Calculated properties

compound	system	method	bond length averaged over the stretching bonds [Å]
alpha-cristobalite SiO2 (101) surface carrying 4.9 × 10¹⁴ single silanols/cm²	band of the symmetric Si-C stretch of CH3 bonded to Si (mixed with the symmetric Si-O stretch of O bonded to two Si; one mode per cell) at the reacting site before the step O-SiMe3* + SiH2Cl2 → O-SiH2Cl* + SiMe3Cl (earlier: SiMe3(NMe2) binds at O-H and loses NMe2 as HNMe2), 1.6 nm² cell	DFT-PBEsol	1.864